Computed values

- an isolated pair of neutral As and Pt atoms, lowest electronic state found, head-on collision, by centre-of-mass energy: scalar-relativistic r2SCAN (remark: not checked against measurements) distance of closest approach r0 at E = 300 eV 0.918 angstrom, distance of closest approach r0 at E = 1000 eV 0.680 angstrom, distance of closest approach r0 at E = 3000 eV 0.503 angstrom
- pair of neutral Be and Tc atoms in vacuum, lowest electronic state found, head-on collision, by centre-of-mass energy: scalar-relativistic PBE0 (remark: not checked against measurements) distance of closest approach r0 at E = 1 eV 1.546 angstrom, distance of closest approach r0 at E = 3 eV 1.428 angstrom, distance of closest approach r0 at E = 10 eV 1.217 angstrom, distance of closest approach r0 at E = 30 eV 0.997 angstrom, distance of closest approach r0 at E = 100 eV 0.757 angstrom, distance of closest approach r0 at E = 300 eV 0.543 angstrom
- an isolated pair of neutral Al and Sb atoms, lowest electronic state found, head-on collision, by centre-of-mass energy: scalar-relativistic r2SCAN (remark: not checked against measurements) distance of closest approach r0 at E = 1 eV 1.927 angstrom, distance of closest approach r0 at E = 3 eV 1.803 angstrom, distance of closest approach r0 at E = 10 eV 1.584 angstrom, distance of closest approach r0 at E = 30 eV 1.317 angstrom, distance of closest approach r0 at E = 100 eV 1.020 angstrom, distance of closest approach r0 at E = 300 eV 0.786 angstrom
- an isolated pair of neutral Mn and Rh atoms, lowest electronic state found, head-on collision, by centre-of-mass energy: scalar-relativistic LDA (remark: not checked against measurements) distance of closest approach r0 at E = 1 eV 1.559 angstrom, distance of closest approach r0 at E = 3 eV 1.509 angstrom, distance of closest approach r0 at E = 10 eV 1.381 angstrom, distance of closest approach r0 at E = 30 eV 1.219 angstrom, distance of closest approach r0 at E = 100 eV 1.005 angstrom, distance of closest approach r0 at E = 300 eV 0.800 angstrom
- pair of neutral Li and Sb atoms in vacuum, lowest electronic state found, head-on collision, by centre-of-mass energy: scalar-relativistic CCSD(T) (remark: not checked against measurements) distance of closest approach r0 at E = 1000 eV 0.3345 angstrom, distance of closest approach r0 at E = 3000 eV 0.2021 angstrom
- pair of neutral Cr and I atoms in vacuum, lowest electronic state found, head-on collision, by centre-of-mass energy: scalar-relativistic MP2 (remark: not checked against measurements) distance of closest approach r0 at E = 1 eV 1.914 angstrom, distance of closest approach r0 at E = 3 eV 1.831 angstrom, distance of closest approach r0 at E = 10 eV 1.654 angstrom, distance of closest approach r0 at E = 30 eV 1.420 angstrom, distance of closest approach r0 at E = 100 eV 1.130 angstrom, distance of closest approach r0 at E = 300 eV 0.870 angstrom
- pair of neutral Rb and Y atoms in vacuum, lowest electronic state found, head-on collision, by centre-of-mass energy: scalar-relativistic CCSD(T) (remark: not checked against measurements) distance of closest approach r0 at E = 1000 eV 0.636 angstrom
- pair of neutral Li and W atoms in vacuum, lowest electronic state found, head-on collision, by centre-of-mass energy: scalar-relativistic MP2 (remark: not checked against measurements) distance of closest approach r0 at E = 300 eV 0.532 angstrom, distance of closest approach r0 at E = 1000 eV 0.3483 angstrom, distance of closest approach r0 at E = 3000 eV 0.2189 angstrom
- pair of neutral Te and Xe atoms in vacuum, lowest electronic state found, head-on collision, by centre-of-mass energy: scalar-relativistic r2SCAN (remark: not checked against measurements) distance of closest approach r0 at E = 1 eV 2.660 angstrom, distance of closest approach r0 at E = 3 eV 2.268 angstrom, distance of closest approach r0 at E = 10 eV 1.956 angstrom, distance of closest approach r0 at E = 30 eV 1.661 angstrom, distance of closest approach r0 at E = 100 eV 1.320 angstrom, distance of closest approach r0 at E = 300 eV 1.027 angstrom
- pair of neutral Rb and Nb atoms in vacuum, lowest electronic state found, head-on collision, by centre-of-mass energy: scalar-relativistic ωB97M-V (remark: not checked against measurements) distance of closest approach r0 at E = 1000 eV 0.642 angstrom, distance of closest approach r0 at E = 3000 eV 0.4613 angstrom
- pair of neutral Sr and I atoms in vacuum, lowest electronic state found, head-on collision, by centre-of-mass energy: scalar-relativistic MP2 (remark: not checked against measurements) distance of closest approach r0 at E = 1000 eV 0.703 angstrom, distance of closest approach r0 at E = 3000 eV 0.4945 angstrom
- pair of neutral C and Ag atoms in vacuum, lowest electronic state found, head-on collision, by centre-of-mass energy: scalar-relativistic PBE0 (remark: not checked against measurements) distance of closest approach r0 at E = 1000 eV 0.4127 angstrom, distance of closest approach r0 at E = 3000 eV 0.2655 angstrom
- an isolated pair of neutral F and Ar atoms, lowest electronic state found, head-on collision, by centre-of-mass energy: scalar-relativistic r2SCAN (remark: not checked against measurements) distance of closest approach r0 at E = 1 eV 1.772 angstrom, distance of closest approach r0 at E = 3 eV 1.557 angstrom, distance of closest approach r0 at E = 10 eV 1.265 angstrom, distance of closest approach r0 at E = 30 eV 1.000 angstrom, distance of closest approach r0 at E = 100 eV 0.764 angstrom, distance of closest approach r0 at E = 300 eV 0.571 angstrom
- pair of neutral As and Br atoms in vacuum, lowest electronic state found, head-on collision, by centre-of-mass energy: scalar-relativistic Hartree-Fock (remark: not checked against measurements) distance of closest approach r0 at E = 1000 eV 0.610 angstrom, distance of closest approach r0 at E = 3000 eV 0.4237 angstrom
- an isolated pair of neutral As and La atoms, lowest electronic state found, head-on collision, by centre-of-mass energy: scalar-relativistic r2SCAN (remark: not checked against measurements; r2SCAN's free La atom has a configuration that isn't the lowest in CCSD(T)) distance of closest approach r0 at E = 1 eV 1.941 angstrom, distance of closest approach r0 at E = 3 eV 1.870 angstrom, distance of closest approach r0 at E = 10 eV 1.710 angstrom, distance of closest approach r0 at E = 30 eV 1.485 angstrom, distance of closest approach r0 at E = 100 eV 1.191 angstrom
- an isolated pair of neutral Rb and Hf atoms, lowest electronic state found, head-on collision, by centre-of-mass energy: scalar-relativistic LDA (remark: not checked against measurements) distance of closest approach r0 at E = 300 eV 0.928 angstrom, distance of closest approach r0 at E = 1000 eV 0.684 angstrom, distance of closest approach r0 at E = 3000 eV 0.506 angstrom
- pair of neutral Kr and Ru atoms in vacuum, lowest electronic state found, head-on collision, by centre-of-mass energy: scalar-relativistic CCSD(T) (remark: not checked against measurements) distance of closest approach r0 at E = 3 eV 1.984 angstrom, distance of closest approach r0 at E = 10 eV 1.691 angstrom, distance of closest approach r0 at E = 30 eV 1.425 angstrom, distance of closest approach r0 at E = 100 eV 1.143 angstrom, distance of closest approach r0 at E = 300 eV 0.901 angstrom, distance of closest approach r0 at E = 1000 eV 0.647 angstrom
- pair of neutral Fe and Cd atoms in vacuum, lowest electronic state found, head-on collision, by centre-of-mass energy: scalar-relativistic ωB97M-V (remark: not checked against measurements) distance of closest approach r0 at E = 1 eV 2.232 angstrom, distance of closest approach r0 at E = 3 eV 1.963 angstrom, distance of closest approach r0 at E = 10 eV 1.664 angstrom, distance of closest approach r0 at E = 30 eV 1.389 angstrom, distance of closest approach r0 at E = 100 eV 1.086 angstrom, distance of closest approach r0 at E = 300 eV 0.832 angstrom
- pair of neutral F and Ca atoms in vacuum, lowest electronic state found, head-on collision, by centre-of-mass energy: scalar-relativistic PBE0 (remark: not checked against measurements) distance of closest approach r0 at E = 1000 eV 0.3715 angstrom, distance of closest approach r0 at E = 3000 eV 0.2277 angstrom
- pair of neutral Mn and Tl atoms in vacuum, lowest electronic state found, head-on collision, by centre-of-mass energy: scalar-relativistic LDA (remark: not checked against measurements) distance of closest approach r0 at E = 300 eV 0.884 angstrom, distance of closest approach r0 at E = 1000 eV 0.655 angstrom, distance of closest approach r0 at E = 3000 eV 0.4744 angstrom
- an isolated pair of neutral Be and Y atoms, lowest electronic state found, head-on collision, by centre-of-mass energy: scalar-relativistic PBE0 (remark: not checked against measurements) distance of closest approach r0 at E = 1 eV 1.932 angstrom, distance of closest approach r0 at E = 3 eV 1.699 angstrom, distance of closest approach r0 at E = 10 eV 1.333 angstrom, distance of closest approach r0 at E = 30 eV 1.058 angstrom, distance of closest approach r0 at E = 100 eV 0.780 angstrom, distance of closest approach r0 at E = 300 eV 0.543 angstrom
- pair of neutral F and V atoms in vacuum, lowest electronic state found, head-on collision, by centre-of-mass energy: scalar-relativistic ωB97M-V (remark: not checked against measurements) distance of closest approach r0 at E = 1000 eV 0.3833 angstrom, distance of closest approach r0 at E = 3000 eV 0.2367 angstrom
- pair of neutral Ga and Mo atoms in vacuum, lowest electronic state found, head-on collision, by centre-of-mass energy: scalar-relativistic CCSD(T) (remark: not checked against measurements) distance of closest approach r0 at E = 1000 eV 0.613 angstrom
- pair of neutral Ne and Cs atoms in vacuum, lowest electronic state found, head-on collision, by centre-of-mass energy: scalar-relativistic ωB97M-V (remark: not checked against measurements; the basis may hold a barely bound electron too tightly) distance of closest approach r0 at E = 3000 eV 0.3391 angstrom